Computed values

HSE12s predicts that orthorhombic Mo₆NbTaTi(1 1 0) in Fmm2 (8.6 Å slab) has a work function of 4.07 eV. PBEsol gives trigonal GaSiO₃ in P3̄1m a mean electron mass of 0.39 m_e. PBEsol gives monoclinic ordered Cd₀.₂₅Zn₀.₇₅S₀.₅Se₀.₅(0 1 0) in Cm (4.0 Å slab) a surface energy of 0.35 J/m2. SCAN+rVV10 predicts that orthorhombic FeLaSi₂ in Cmcm (remark: doubtful: it includes the strain energy of another functional's geometry) has an energy of formation of -0.59 eV/atom. EAM (force field) predicts that monoclinic Ni₇Pt₂Co₂ in C2/m has a shear modulus (Hill average) of 67.21 GPa, a Young's modulus (Hill average) of 180.6 GPa, a Poisson's ratio (Hill average) of 0.343, a longitudinal speed of sound in a polycrystal of 4.812 km/s, a transverse speed of sound in a polycrystal of 2.352 km/s and an elastic Debye temperature of 349.3 K. HSE06 predicts that monoclinic ordered Mg₀.₂Zn₀.₈Se₀.₂Te₀.₅S₀.₃ in Pm has a calculated band gap of 1.76 eV. BEEF-vdW predicts that Ni substituting for Pt in Nb6PtAg in Pm-3 (1 in 4) has a substitution energy of 1.43 eV. MS-B86bl gives a neutral Fe-site vacancy (VFe) (site 2 of 5) in orthorhombic NiFe₇B₄ in Amm2 (pure-element reservoirs, 36-atom supercell) (remark: doubtful: it includes the strain energy of another functional's geometry) a defect formation energy of 2.18 eV. HSE06 predicts that O-site As (AsO) (next to 1 Mg and 3 Nb) in trigonal Nb₆Mg₃O₁₁ in P3̄m1 (site fraction 1/22) has a calculated widest gap near the Fermi level of 0.298 eV and a calculated gap between filled and empty levels of 0.000 eV. r2SCAN predicts that a neutral Zn-site vacancy (VZn) (next to 3 S and 1 Te) in trigonal ordered Cd₀.₅Zn₀.₅S₀.₆₂₅Te₀.₃₇₅ in P3m1 (periodic cell with 48 atoms) has a mean outward shift of the defect site's first shell of neighbours of 0.157 Å and a largest shift of a host atom of 0.311 Å. r2SCAN predicts that orthorhombic Sn₂CaTe₃(1 0 0) in Immm (11.2 Å slab) has an electron affinity of 3.71 eV. LDA predicts that the (010) surface of TiIr in Cmcm (12.2 Å film) has a calculated band gap of 0.00 eV. Measurements on bulk TiIr (phase not stated) find a band gap of 0 eV (a metal, no gap). MACE-MPA-0 (machine-learned potential) gives Ni-site Cu (CuNi) (site 1 of 3) in monoclinic Ni₅Co₄Fe₃ in P2/m (site fraction 1/10) a substitution energy of 0.43 eV. PBEsol+D3 gives orthorhombic ordered Mg₀.₂₅Cd₀.₆₂₅Hg₀.₁₂₅S in Fmm2 (remark: doubtful: it includes the strain energy of another functional's geometry) an energy of mixing from MgCd3S4 and MgHg3S4 in the P-4m2 structure of -0.286 meV/atom. HISS gives the neutral C interstitial (Cᵢ) in tetragonal CrMnYSi₂ in I4̄m2 (periodic cell with 25 atoms) a density of states within about 0.4 eV of the Fermi level of 0.255 states/eV per atom, a spin polarisation near the Fermi level of 5.46 %, a net spin moment of the cell of 2.491 μB and a largest spin moment on one atom of 4.051 μB. r²SCAN+rVV10 predicts that Te-site Ge (GeTe) (4-fold site) in tetragonal digallium pentatelluride in I4/m (site fraction 1/20) has a substitution energy of 0.66 eV. r2SCAN predicts that monoclinic Sn₄Y₃La in Cm has a transverse speed of sound in a polycrystal of 2.336 km/s and an elastic Debye temperature of 252.7 K. r²SCAN+D3(BJ)+SOC predicts that the neutral H interstitial (Hᵢ) in cubic Ga₂ScLa in Fm3̄m (periodic cell with 32 atoms) has a density of states within about 0.4 eV of the Fermi level of 0.487 states/eV per atom. r2SCAN gives a neutral Ge-site vacancy (VGe) (site 1 of 3) in hexagonal ordered Si₀.₅Ge₀.₅ in P6₃mc (36-atom cell, Ge-rich growth conditions) (remark: doubtful) a defect formation energy of 3.56 eV. CHGNet 0.3.0 (machine-learned potential) gives perovskite barium tin oxide a bulk modulus of 119 GPa. As measured, it has a bulk modulus of 146 GPa (cubic, ceramic). HSE06 gives tetragonal Zn₂Rh₂Ba(1 0 0) in I4/mmm (6.7 Å slab) a work function of 3.46 eV. vdW-DF2 gives rhombohedral Cu₂Ag₇(0001) in R3̄ (13.6 Å slab) a work function of 4.62 eV. PBEsol gives tetragonal AlZn in P4/nmm a calculated band gap of 0.00 eV. r2SCAN gives a neutral Ca-site vacancy (VCa) in tetragonal SnZnCa₂ in P4/mmm (periodic cell with 32 atoms) a density of states within about 0.4 eV of the Fermi level of 0.350 states/eV per atom. optB86b-vdW predicts that Al-site B (BAl) in hexagonal silver aluminum oxide in P6₃/mmc (site fraction 1/8) (remark: doubtful: it includes the strain energy of another functional's geometry) has a substitution energy of 4.27 eV. HSE06 gives VCr8 in I4/mmm a calculated band gap of 0.00 eV. r2SCAN predicts that a neutral Pt-on-vanadium antisite defect (Pt_{V}) in orthorhombic Pt₃Fe₃V₂ in Pmmm (periodic cell with 32 atoms) (remark: doubtful) has a density of states within about 0.4 eV of the Fermi level of 0.613 states/eV per atom, a spin polarisation near the Fermi level of -68.42 %, a net spin moment of the cell of 19.5 μB and a largest spin moment on one atom of 3.143 μB. HSE06 predicts that the (110) surface of MnFe2CoNi2 in P4mm (5.2 Å film) has a work function of 4.31 eV. r2SCAN gives N-site O (ON) (next to 2 Hf and 4 Ti) in orthorhombic ordered Hf₀.₅Ti₃.₅CN in Pmm2 (site fraction 1/6) a lattice constant a of 3.105 Å, a lattice constant b of 7.034 Å, a lattice constant c of 7.183 Å, a mean distance from the doped site to its 6 nearest neighbours of 2.143 Å and a change in volume per atom of -0.080 %. PBEsol gives tetragonal Zr₂N₂O in I4/mmm an energy of formation of -2.19 eV/atom. PBEsol predicts that InAl3N2As2 in P3m1 has a volume of 17.4 Å³/atom. LDA gives an isolated sheet of monoclinic CuSe₂Cl in P2₁/c (1L nanosheet) a hole mass (harmonic mean over directions) of 0.875 m_e.